First-principles data

formula & symmetry & theory & result \\
\hline
CaLa4Se5 & I4/m & r²SCAN+rVV10 & bulk modulus 71 GPa \\
BaPt2Se3 & P41212, #92 & r²SCAN+rVV10 & nearest neighbours (Pt–Se) 2.39 Å; nearest neighbours (Ba–Se) 3.39 Å \\
La6Sb3As2P & C2/m, #12 & r²SCAN+rVV10 & absorption of a small sphere in water (400 to 700 nm) 11 μm²/μm³; absorption of a small sphere in water (700 to 1350 nm) 5.1 μm²/μm³ \\
RaSr3Mn4O12 & P-6m2, #187 & r²SCAN+U & nearest neighbours (Mn–O) 1.89 Å; nearest neighbours (Sr–O) 2.73 Å; nearest neighbours (Ra–O) 2.77 Å \\
RhPt3Ge4 & Pm & r2SCAN & field gradient Vzz (Rh) 2.41 ×10²¹ V/m²; field gradient's asymmetry (Rh) 0.74 \\
C6H4AgNO2 & P21/c, #14 & r²SCAN+rVV10 shifted to the HSE06 gap & onset of direct absorption at 1 per μm 3.74 eV; calculated onset above band gap 0.08 eV; onset of direct absorption at 10 per μm 4.82 eV; direct absorption at 589 nm 0.00 per μm; efficiency of an ideal solar cell 0.5 μm thick by direct absorption 0.4 % \\
LiTa3Ir4Sb4 & I-42m, #121 & r2SCAN & mean electron mass 0.50 electron masses \\
BaErCuTe2Se & Cmcm, #63 & r²SCAN+rVV10 & nearest neighbours (Cu–Se) 2.53 Å; nearest neighbours (Cu–Te) 2.61 Å; nearest neighbours (Er–Se) 2.84 Å; nearest neighbours (Ba–Se) 3.29 Å \\
Ca2MgPd2 & C2/c & r2SCAN & states at the Fermi level per eV per atom of its element (Ca 3d) 0.35; states at the Fermi level per eV per atom of its element (Pd 4d) 0.10 \\
HfAu4In & C2/m, #12 & r2SCAN & bulk modulus 132 GPa \\
Ba2YMn3O7 & Pmmm, #47 & HSE06 & calculated band gap 0.0 eV \\
ScPd2In7 & I4/mmm, #139 & r2SCAN & states at the Fermi level per eV per atom of its element (Sc 3d) 0.63; states at the Fermi level per eV per atom of its element (Pd 4d) 0.12; states at the Fermi level per eV per atom of its element (In 5s) 0.062; states at the Fermi level per eV per atom of its element (In 5p) 0.22 \\
Ca2PtAu3Al4 & P-4m2, #115 & r2SCAN & field gradient Vzz (Ca) 0.77 ×10²¹ V/m²; field gradient's asymmetry (Ca) 0.27; quadrupole coupling size (Ca) 0.759 MHz; highest NQR line (Ca) 0.162 MHz \\
AgPd2Se3 & P-3m1, #164 & HSE06 & calculated band gap 0.2 eV \\
RbCdScS3 & P21/m & r²SCAN+rVV10 & energy above hull 72 meV/atom; cohesive energy 4.14 eV/atom; density 3.66 g/cm³ \\
LaPd7 & Fm-3m & r2SCAN & mean Bader charge (La) 1.44 e; mean Bader charge (Pd) -0.21 e \\